DFT results

We ran r2SCAN+rVV10 on Nb_3/hydroxylated α-Al2O3(0001) with 15.3 μ-OH per nm² (lowest-energy 2D structure, lying flat) and found that its closest Nb···Nb contact within the cluster is 2.31 angstrom, its shortest distance to a surface O atom is 2.25 angstrom, its sum of the Bader charges of the cluster atoms is 0.31 e, its total Hirshfeld spin moment of the cluster is 0.5 μ_B and its energy to detach the cluster from the support with its shape held frozen (positive if bound) is 2.44 eV.
When a 5-atom niobium cluster on the bare (0001) face of β-Si3N4 (lowest-energy 2D structure, lying flat) is calculated with r2SCAN+rVV10 (remark: the surface is metastable, as it has a lower form; the flat form isn't level), the closest Nb···Nb contact within the cluster is 2.32 angstrom, the shortest distance to a surface N atom is 1.96 angstrom, the sum of the Bader charges of the cluster atoms is 4.38 e, the total Hirshfeld spin moment of the cluster is 2.7 μ_B and the energy to detach the cluster from the support with its shape held frozen (positive if bound) is 24.20 eV.
When a 6-atom niobium nucleus on the clean distorted cubic TaN(100) surface (lowest-energy 2D structure, lying flat) is calculated with PBEsol (remark: a soft, vacancy-free slab, unlike the real crystal), the closest Nb···Nb contact within the cluster is 2.61 angstrom, the shortest distance to a surface N atom is 2.05 angstrom, the sum of the Bader charges of the cluster atoms is 1.72 e, the total Hirshfeld spin moment of the cluster is 0.0 μ_B and the energy to detach the cluster from the support with its shape held frozen (positive if bound) is 22.65 eV.
When 6-atom Nb cluster on α-SiO2(101) (cristobalite) with a surface F density of 4.9 nm⁻² (lowest-energy 2D structure, lying flat) is calculated with r2SCAN+rVV10 (remark: may include a change of the surface itself), the closest Nb···Nb contact within the cluster is 2.17 angstrom, the shortest distance to a surface F atom is 2.13 angstrom, the sum of the Bader charges of the cluster atoms is 2.07 e, the total Hirshfeld spin moment of the cluster is 0.0 μ_B and the energy to detach the cluster from the support with its shape held frozen (positive if bound) is 2.36 eV.